We ran r2SCAN on r2SCAN+rVV10 geometries on a surface Hf atom (bonded to 6 O, and to N of the adsorbate; 1.5 Å below the adsorbate-free surface's top heavy atom; one of 2 alike) beside intact adsorbed W(NtBu)2(NMe2)2 on hydroxylated monoclinic HfO2(-111) surface (2.3 terminal OH/nm², 2.3 bridging OH/nm²) (adsorbed at a surface density of 0.57 × 10¹⁴ per cm²) (remark: at best metastable, as a reacted form is lower) and found that its Bader charge on Hf in the ground state is 2.64 e, its Bader charge on Hf in the core-hole state, including the charge of the hole is 2.76 e and its peak-to-peak variation of the initial-state hafnium 4f7/2 shift among like atoms is 0.28 eV.